Simulation summary

Cu2CdGeTe3Se in Cm; derived from HSE06, and from the study of doping limits (r²SCAN+rVV10, against HSE06's band edges); energy difference between the n-type and p-type doping limits: 0.59 eV